At the DFT (r2SCAN) level, MgGa(CN2)N [No. 156] shows a mean electron effective mass of 0.36 m_e.

According to DFT (r2SCAN), Lu2IrSiTe [No. 194] has a net magnetic moment of 0.00 μB/atom.

According to DFT (r2SCAN), Pd6SnPo2 [No. 107] has a volume of 19.7 Å³/atom.

At the r2SCAN, from the optical spectrum level, LiSn [No. 10] shows a plasma energy of the free electrons of 6.58 eV.

According to DFT-PBEsol, NpSbO6 [R-3] has a strongest Raman line above 50 cm⁻¹ of 224 cm⁻¹, a scattering efficiency of the strongest Raman line above 50 cm⁻¹ of 2105.9 10⁻⁹ per cm and steradian, a scattering efficiency of all the Raman lines above 50 cm⁻¹, longitudinal ones aside of 4575.1 10⁻⁹ per cm and steradian, a share of the strongest Raman line in the area of all above 50 cm⁻¹, longitudinal ones aside of 46 % and a highest vibration at Γ, without the longitudinal shift of 812 cm⁻¹.

At the DFT (r2SCAN) level, Ba2AuPF2 [No. 194] shows a volume of 22.9 Å³/atom.

At the DFT (r2SCAN) level, K3NbO4 [No. 186] shows a shear modulus of 7.7 GPa and a Young's modulus of 21.3 GPa.

At the DFT (r2SCAN) level, YRh2Si2 [No. 139] shows a spin polarisation of the current, negative for the minority spin of 0.0 %.